First-principles data

Within derived from AMSET without the carriers' screening of phonons (r²SCAN's bands fitted to HSE06's, with spin-orbit coupling), and from the phonons' Boltzmann equation (r²SCAN), rhombohedral GaIn3O6 (space group R-3) is found to have a figure of merit zT at 900 K and optimal electron doping, with κl scaled from its 300 K value of 0.059.

orthorhombic ZnMg3S4 (space group Pmn2_1) (temperature: 300) was studied in derived from AMSET without the carriers' screening of phonons (r²SCAN's bands fitted to HSE06's, with spin-orbit coupling), and from the phonons' Boltzmann equation (r²SCAN+rVV10), where its figure of merit zT at 900 K and optimal electron doping, with κl scaled from its 300 K value equals 0.073.

Within derived from AMSET without the carriers' screening of phonons (r²SCAN's bands fitted to HSE06's, with spin-orbit coupling), and from the phonons' Boltzmann equation (r²SCAN+rVV10), WTeS (space group P-3m1) is found to have a figure of merit zT at 900 K and optimal electron doping, with κl scaled from its 300 K value of 0.57.

orthorhombic GaScO3 (space group Pnma) was studied in derived from AMSET without the carriers' screening of phonons (r²SCAN's bands fitted to HSE06's, with spin-orbit coupling), and from the phonons' Boltzmann equation (r²SCAN), where its figure of merit zT at 900 K and optimal electron doping, with κl scaled from its 300 K value equals 0.0666.

Within derived from AMSET without the carriers' screening of phonons (r²SCAN's bands fitted to HSE06's, with spin-orbit coupling), and from the phonons' Boltzmann equation (r²SCAN+rVV10), CdInPS (space group R3m) is found to have a figure of merit zT at 900 K and optimal electron doping, with κl scaled from its 300 K value of 0.126.

Within derived from AMSET without the carriers' screening of phonons (r²SCAN's bands fitted to HSE06's, with spin-orbit coupling), and from the phonons' Boltzmann equation (r²SCAN), monoclinic W2SbAs3O12 (space group Pm) is found to have a figure of merit zT at 900 K and optimal electron doping, with κl scaled from its 300 K value of 0.101.

Within derived from AMSET without the carriers' screening of phonons (r²SCAN's bands fitted to HSE06's, with spin-orbit coupling), and from the phonons' Boltzmann equation (r²SCAN+rVV10), rhombohedral ZnHgS2 (space group R3m) is found to have a figure of merit zT at 900 K and optimal electron doping, with κl scaled from its 300 K value of 0.57.

Within derived from AMSET without the carriers' screening of phonons (r²SCAN's bands fitted to HSE06's, with spin-orbit coupling), and from the phonons' Boltzmann equation (r²SCAN), InGa3O6 (space group R3) (temperature: 900, bands: hse06, carriers: electrons, doping: 19) is found to have a figure of merit zT at 900 K and optimal electron doping, with κl scaled from its 300 K value of 0.068.

Within derived from AMSET without the carriers' screening of phonons (r²SCAN's bands fitted to HSE06's, with spin-orbit coupling), and from the phonons' Boltzmann equation (r²SCAN+rVV10), cubic Be3ZnSe4 (space group P-43m) is found to have a figure of merit zT at 900 K and optimal electron doping, with κl scaled from its 300 K value of 0.199.

tetragonal InAgGeSe4 (space group I-4) was studied in derived from AMSET without the carriers' screening of phonons (r²SCAN's bands fitted to HSE06's, with spin-orbit coupling), and from the phonons' Boltzmann equation (r²SCAN+rVV10), where its figure of merit zT at 900 K and optimal electron doping, with κl scaled from its 300 K value equals 0.59.